AlN (aluminium nitride), +1% uniaxial strain along [11-20]; r2SCAN; mean electron mass: 0.31 electron masses
Al5P4As in R3m; PET-MAD-S 1.6+D3(BJ) (machine-learned potential); bulk modulus: 80 GPa